Simulation summary

DFT-r2SCAN run on perovskite LaTmO3 (remark: 4f levels left out) finished: calculated least direct gap = 5.07 eV
r2SCAN+U run on Cs3MnO3 (space group P-1) finished: isochoric specific heat at 298 K = 0.310 J/(g K)
HSE06+SOC run on InRhO3 (space group Pnma), electrons finished: Seebeck coefficient at 900 K (doping 1e+18 per cm³) = -582 μV/K, Seebeck coefficient at 900 K (doping 1e+19 per cm³) = -388 μV/K, Seebeck coefficient at 900 K (doping 1e+20 per cm³) = -222 μV/K, Seebeck coefficient at 900 K (doping 1e+21 per cm³) = -138 μV/K
r2SCAN+SOC run on Sn2P2S6 (space group R-3), holes finished: Seebeck coefficient at 600 K (doping 1e+18 per cm³) = 704 μV/K, Seebeck coefficient at 600 K (doping 1e+19 per cm³) = 506 μV/K, Seebeck coefficient at 600 K (doping 1e+20 per cm³) = 309 μV/K, Seebeck coefficient at 600 K (doping 1e+21 per cm³) = 125 μV/K
DFT-r2SCAN run on Pr3Si2O7Cl3 (space group P21), at 300 K finished: lattice thermal conductivity within one 100 nm grain (a) = 1.3 W/(m K), lattice thermal conductivity within one 100 nm grain (b) = 0.99 W/(m K), lattice thermal conductivity within one 100 nm grain (c) = 1.2 W/(m K)
HSE06+SOC run on MoZn7 (space group No. 225), electrons in the conduction band finished: Seebeck coefficient at 600 K (doping 1e+18 per cm³) = 3 μV/K, Seebeck coefficient at 600 K (doping 1e+19 per cm³) = 3 μV/K, Seebeck coefficient at 600 K (doping 1e+20 per cm³) = 3 μV/K, Seebeck coefficient at 600 K (doping 1e+21 per cm³) = 4 μV/K
DFT-r2SCAN run on ScNbO4 (space group No. 12) finished: mean phonon frequency (Sc) = 293 cm-1, mean phonon frequency (Nb) = 263 cm-1, mean phonon frequency (O) = 428 cm-1
DFT-r2SCAN run on BiGaO2S (space group P4mm) finished: elastic constant (C11) = 185 GPa, elastic constant (C12) = 122 GPa, elastic constant (C13) = 62.0 GPa, elastic constant (C33) = 145 GPa, elastic constant (C44) = 30.0 GPa, elastic constant (C66) = 106 GPa
DFT-HSE06 run on Ca4As2Se (space group Fd-3m) finished: electronic permittivity = 4.99, refractive index = 2.23, birefringence = 0.000, reflectance below the gap = 0.146, electronic polarisability = 30.9 Å³ per formula unit
r2SCAN+SOC run on Y2AgF7 (space group R-3m), electrons finished: Seebeck coefficient at 600 K (doping 1e+18 per cm³) = -572 μV/K, Seebeck coefficient at 600 K (doping 1e+19 per cm³) = -375 μV/K, Seebeck coefficient at 600 K (doping 1e+20 per cm³) = -185 μV/K, Seebeck coefficient at 600 K (doping 1e+21 per cm³) = -38 μV/K
DFT-r2SCAN run on ErMoO4Br (space group P-1) finished: static dielectric constant = 9.9
DFT-r2SCAN run on Pr4O4Se3 (space group No. 38) finished: mean phonon frequency (Pr) = 138 cm-1, mean phonon frequency (O) = 392 cm-1, mean phonon frequency (Se) = 127 cm-1
DFT-r2SCAN run on half-Heusler VCoGe, temp. 600 K finished: cubic forces at classical thermal displacements percent of harmonic = 18, four phonon percent of heat carrying phonons scattering = 8, tunnelling percent of conductivity = 1
DFT-r2SCAN run on ZnGaAlSe4 (space group No. 82) (remark: signs depend on the cell's orientation) finished: piezoelectric strain coefficient (d14) = 1.8 pC/N, piezoelectric strain coefficient (d15) = 0.3 pC/N, piezoelectric strain coefficient (d31) = 0.0 pC/N, piezoelectric strain coefficient (d36) = 2.6 pC/N
r2SCAN+U and HSE06 run on cubic perovskite KMnF3 (space group No. 221) finished: highest polar longitudinal frequency = 505 cm-1
DFT-r2SCAN run on Sc3Hf5N8 (space group No. 166) finished: percent change of axes for 1 percent of volume (a) = 0.34, percent change of axes for 1 percent of volume (c) = 0.33
r2SCAN+U and HSE06 run on SrFe2O4 (space group No. 14) finished: electronic permittivity = 3.89, ionic permittivity = 8.44, refractive index = 1.97, birefringence = 0.062, reflectance below the gap = 0.107, electronic polarisability = 11.8 Å³ per formula unit
r2SCAN+SOC run on MgHgSe2 (space group No. 156) (remark: The undoped crystal's own electrons and holes change the coefficient by 10 μV/K or more up to 10¹⁸ per cm³ at 600 K and up to 10¹⁹ at 900 K, and the second set's often at heavier doping and lower temperature too. Those values, of which some even have their sign reversed, hang on the gap, and on giving electrons and holes the same relaxation time. r2SCAN usually makes a gap too narrow. HSE06 gives these bands a gap of 1.03 eV) finished: undoped Seebeck coefficient (600 K) = -426 μV/K, undoped Seebeck coefficient (900 K) = -285 μV/K
DFT-r2SCAN run on ErFe2B2 (space group No. 139) finished: mean phonon frequency (Er) = 130 cm-1, mean phonon frequency (Fe) = 259 cm-1, mean phonon frequency (B) = 453 cm-1
r2SCAN+rVV10 run on Ba3Te2S (space group P-3m1), at 300 K finished: lattice thermal conductivity (a) = 3.1 W/(m K), lattice thermal conductivity (b) = 3.1 W/(m K), lattice thermal conductivity (c) = 3.8 W/(m K)
r2SCAN+U run on SrNi2Fe(PO4)3 (space group No. 74) finished: mean on site force constant (Sr) = 91 N/m, mean on site force constant (Ni) = 201 N/m, mean on site force constant (Fe) = 274 N/m, mean on site force constant (P) = 984 N/m, mean on site force constant (O) = 339 N/m
DFT-r2SCAN run on HoBi2O4I (space group No. 123), temp. 600 K finished: lattice thermal conductivity = 2.6 W/(m K), isotopically pure lattice thermal conductivity = 2.6 W/(m K), lattice thermal conductivity in 100 nm grains = 2.2 W/(m K), lattice thermal diffusivity = 1.2 mm²/s, isochoric heat capacity = 2.17 MJ/(m³ K), heat capacity weighted anharmonic linewidth percent of frequency = 7.4
DFT-r2SCAN run on CaPdF6 (space group R-3) finished: mean on site force constant (Ca) = 129 N/m, mean on site force constant (Pd) = 807 N/m, mean on site force constant (F) = 148 N/m
DFT-r2SCAN run on Y4Se7S (space group No. 1) finished: static dielectric constant = 44.9
DFT-r2SCAN run on Fe2Al3Si (space group No. 227) finished: net magnetic moment = 0.00 μB/atom
r2SCAN+SOC run on BiMgO3 (space group No. 62) (remark: The undoped crystal's own electrons and holes change the coefficient by 10 μV/K or more up to 10²¹ per cm³ at 300 K, up to 10²¹ at 600 K and up to 10²¹ at 900 K, and the second set's often at heavier doping and lower temperature too. Those values hang on the overlap, and on giving electrons and holes the same relaxation time. r2SCAN can close a real gap. HSE06 gives these bands no gap) finished: undoped Seebeck coefficient with scattering by density of states (300 K) = 11 μV/K, undoped Seebeck coefficient with scattering by density of states (600 K) = 10 μV/K, undoped Seebeck coefficient with scattering by density of states (900 K) = 11 μV/K
r2SCAN+rVV10 run on Cs2AgCl3 (space group No. 62) finished: rms displacement at 298 K (Cl, a) = 0.165 Å, rms displacement at 298 K (Cl, b) = 0.174 Å, rms displacement at 298 K (Cl, c) = 0.169 Å
r2SCAN+U run on MgMnTi2O6 (space group No. 146), temp. 300 K finished: lattice thermal conductivity within one 100 nm grain (a) = 5.4 W/(m K), lattice thermal conductivity within one 100 nm grain (b) = 5.4 W/(m K), lattice thermal conductivity within one 100 nm grain (c) = 4.6 W/(m K)
r2SCAN+rVV10 run on P2TeSe6 (space group No. 146), temp. 300 K finished: median speed (heat carriers along the worst direction) = 1.1 km/s, median lifetime (heat carriers along the worst direction) = 18 ps
r2SCAN+SOC run on Ca2Sb (space group No. 139) (remark: The undoped crystal's own electrons and holes change the coefficient by 10 μV/K or more up to 10²⁰ per cm³ at 300 K, up to 10²¹ at 600 K and up to 10²¹ at 900 K, and the second set's often at heavier doping and lower temperature too. Those values, of which some even have their sign reversed, hang on the gap, and on giving electrons and holes the same relaxation time. r2SCAN usually makes a gap too narrow. HSE06 gives these bands a gap of 0.43 eV) finished: undoped Seebeck coefficient with scattering by density of states (300 K) = -198 μV/K, undoped Seebeck coefficient with scattering by density of states (600 K) = -167 μV/K, undoped Seebeck coefficient with scattering by density of states (900 K) = -143 μV/K
DFT-r2SCAN run on GdNiBi (space group No. 216) finished: mean phonon frequency = 117 cm-1, Debye temperature of the mean phonon frequency = 225 K, widest phonon gap = 0 cm-1, zero point energy = 21.8 meV/atom, isochoric specific heat at 298 K = 0.171 J/(g K)
DFT-r2SCAN run on BiScF6 (space group No. 148) finished: mean on site force constant (Bi) = 224 N/m, mean on site force constant (Sc) = 306 N/m, mean on site force constant (F) = 88 N/m